{"compound": "Ti6AuGa5", "space_group": "#71", "system": "(0 0 1)-oriented surface, 5.9 Å thick", "method": "r2SCAN meta-GGA", "surface energy [J/m²]": 1.68}
{"compound": "TiPt2Zn2", "space_group": "#12", "system": "(0 0 1)-oriented surface, 13.3 Å thick", "method": "DFT (PBEsol)", "surface energy [J/m²]": 1.50}